formula  system  method  remark  result
α-cristobalite SiO2(101) with 4.9 single silanols per nm²  reaction O-WCl3(OH)* + H2O → O-WCl2(OH)2* + HCl (co-reactant's ligand exchange; following O-H* + WCl5 → O-WCl4* + HCl and then O-WCl4* + H2O → O-WCl3(OH)* + HCl; the grafted W is bonded to one O and one OH of the surface), 1.63 nm² cell  transition-state theory on HSE06-D3(BJ)//r2SCAN+rVV10  r2SCAN+rVV10 missed its lab check on barriers; a higher saddle may lie on the way; a lower path may exist; the products lie above the transition state  log10 of the gas-surface reaction rate in s⁻¹ per free site at a reactant gas pressure of 1 Torr and 300 °C 3.0; log10 of the gas-surface reaction rate in s⁻¹ per free site at a reactant gas pressure of 1 Torr and 400 °C 2.8; log₁₀ of the first-order rate constant for reaction from the adsorbed state, in s⁻¹, at 100 °C -1.5; log₁₀ of the first-order rate constant for reaction from the adsorbed state, in s⁻¹, at 200 °C 1.4; log₁₀ of the first-order rate constant for reaction from the adsorbed state, in s⁻¹, at 300 °C 3.3; log₁₀ of the first-order rate constant for reaction from the adsorbed state, in s⁻¹, at 400 °C 4.6
(2×1)-reconstructed Si(001) slab with the remaining surface sites capped by Cl atoms  reaction GeH3SiH3(g) → GeH3* + SiH3* (dissociative adsorption) at the two atoms of one dimer (bare Si and bare Si), simulation box cross-sectional area: 2.36 nm2  transition-state theory on HSE06-D3(BJ)//r2SCAN+rVV10 with a ωB97M-V cluster correction  r2SCAN+rVV10 missed its lab check on barriers; a lower path may exist  log10 of the pseudo-first-order rate constant (s⁻¹) for reaction of a free site with the gas at 1 Torr and 400 °C -0.2; log10 of the pseudo-first-order rate constant (s⁻¹) for reaction of a free site with the gas at 1 Torr and 600 °C 0.3; log10 of the pseudo-first-order rate constant (s⁻¹) for reaction of a free site with the gas at 1 Torr and 800 °C 0.7; log10 of the pseudo-first-order rate constant (s⁻¹) for reaction of a free site with the gas at 1 Torr and 1000 °C 0.9; log10 of the first-order rate constant in s⁻¹ for barrier crossing from the adsorbed state at 400 °C 5.1; log10 of the first-order rate constant in s⁻¹ for barrier crossing from the adsorbed state at 600 °C 6.8
H-covered Ge(111)  reaction Ga(CH3)3(g) + H* → Ga(CH3)2* + CH4(g) (exchange with a surface group; the two bonds swap partners) at a surface Ge atom, 1.25 nm² cell  transition-state theory on r2SCAN+rVV10  not checked against measurements  log10 of the gas-surface reaction rate in s⁻¹ per free site at a reactant gas pressure of 1 Torr and 300 °C -5.1; log10 of the gas-surface reaction rate in s⁻¹ per free site at a reactant gas pressure of 1 Torr and 400 °C -4.3; log10 of the gas-surface reaction rate in s⁻¹ per free site at a reactant gas pressure of 1 Torr and 500 °C -3.7; log₁₀ of the first-order rate constant for reaction from the adsorbed state, in s⁻¹, at 300 °C 3.6; log₁₀ of the first-order rate constant for reaction from the adsorbed state, in s⁻¹, at 400 °C 4.8; log₁₀ of the first-order rate constant for reaction from the adsorbed state, in s⁻¹, at 500 °C 5.7
β-Si3N4(0001) with 6.0 NH2 and 6.0 NH per nm²  reaction N-SiH2Cl* + N → N-SiHCl* + NH (hydrogen abstraction by a radical; following N-H* + SiH2Cl2 → N-SiH2Cl* + HCl; the grafted Si is bonded to one NH of the surface), 1.50 nm² cell  transition-state theory on HSE06-D3(BJ)//r2SCAN+rVV10  not checked against measurements  log10 of the pseudo-first-order rate constant (s⁻¹) for reaction of a free site with the gas at 1 Torr and 100 °C 0.4; log10 of the pseudo-first-order rate constant (s⁻¹) for reaction of a free site with the gas at 1 Torr and 200 °C 1.3; log10 of the pseudo-first-order rate constant (s⁻¹) for reaction of a free site with the gas at 1 Torr and 300 °C 2.0; log10 of the pseudo-first-order rate constant (s⁻¹) for reaction of a free site with the gas at 1 Torr and 400 °C 2.4
glassy HfF4  ligand transfer F* + HCOOH → HCOO* + HF, which hands HCOO to a top Hf atom (originally bonded to 6 F), periodic surface cell, 1.39 nm² in area  transition-state theory on HSE06-D3(BJ)//r2SCAN+rVV10  r2SCAN+rVV10 missed its lab check on barriers; a lower path may exist; one site of one small amorphous model  log10 of the rate of passing over the activation barrier in s⁻¹ per available site, gas reactant at 1 Torr, 350 °C -2.9; log10 of the first-order rate constant in s⁻¹ for reaction of the adsorbed reactant at 150 °C -8.9; log10 of the first-order rate constant in s⁻¹ for reaction of the adsorbed reactant at 250 °C -4.7; log10 of the first-order rate constant in s⁻¹ for reaction of the adsorbed reactant at 350 °C -1.8
H-covered GaN(000-1)  reaction GeH4(g) + H* → GeH3* + H2(g) (exchange with a surface group; the molecule's Ge atom gives one of its own H atoms to the leaving group, and takes the surface's) at a surface N atom, H on three top atoms in four, 1.05 nm² cell  transition-state theory on HSE06-D3(BJ)//r2SCAN+rVV10  not checked against measurements; a lower path may exist  log10 of the gas-surface reaction rate in s⁻¹ per free site at a reactant gas pressure of 1 Torr and 700 °C -5.8; log10 of the gas-surface reaction rate in s⁻¹ per free site at a reactant gas pressure of 1 Torr and 900 °C -3.5; log10 of the gas-surface reaction rate in s⁻¹ per free site at a reactant gas pressure of 1 Torr and 1100 °C -1.7; common logarithm of the rate constant in s⁻¹ for going from an intermediate over the barrier at 700 °C -1.8; common logarithm of the rate constant in s⁻¹ for going from an intermediate over the barrier at 900 °C 1.0; common logarithm of the rate constant in s⁻¹ for going from an intermediate over the barrier at 1100 °C 3.0
hydroxylated α-Al2O3(0001), with 15.3 bridging OH per nm²  reaction O-Ta(NMe2)4* + H2O → O-Ta(NMe2)3(OH)* + HNMe2 (co-reactant's ligand exchange; following O-H* + Ta(NMe2)5 → O-Ta(NMe2)4* + HNMe2; the grafted Ta is bonded to one O of the surface), simulation box cross-sectional area: 1.37 nm2  transition-state theory on RPBE//r2SCAN+rVV10  r2SCAN+rVV10 missed its lab check on barriers; a higher saddle may lie on the way  log10 of the pseudo-first-order rate constant (s⁻¹) for reaction of a free site with the gas at 1 Torr and 100 °C -6.0; log10 of the pseudo-first-order rate constant (s⁻¹) for reaction of a free site with the gas at 1 Torr and 200 °C -4.5; log10 of the pseudo-first-order rate constant (s⁻¹) for reaction of a free site with the gas at 1 Torr and 300 °C -3.4; log10 of the pseudo-first-order rate constant (s⁻¹) for reaction of a free site with the gas at 1 Torr and 400 °C -2.7
otherwise hydrogen-covered germanium (001)-(2×1) surface  reaction Ge2H6(g) → GeH3* + GeH3* (dissociative adsorption; GeH3 goes to the Ge atom and GeH3 to the Sn atom) at neighbouring atoms of two dimers in one row (bare Ge and bare Sn), slab model with a 2.56 nm² lateral cell  transition-state theory on HSE06-D3(BJ)//r2SCAN+rVV10 with a ωB97M-V cluster correction  r2SCAN+rVV10 missed its lab check on barriers; a lower path may exist  log10 of the gas-surface reaction rate in s⁻¹ per free site at a reactant gas pressure of 1 Torr and 300 °C -4.1; log10 of the gas-surface reaction rate in s⁻¹ per free site at a reactant gas pressure of 1 Torr and 400 °C -3.3; log10 of the gas-surface reaction rate in s⁻¹ per free site at a reactant gas pressure of 1 Torr and 500 °C -2.7; log₁₀ of the first-order rate constant for reaction from the adsorbed state, in s⁻¹, at 300 °C 1.8; log₁₀ of the first-order rate constant for reaction from the adsorbed state, in s⁻¹, at 400 °C 3.3; log₁₀ of the first-order rate constant for reaction from the adsorbed state, in s⁻¹, at 500 °C 4.4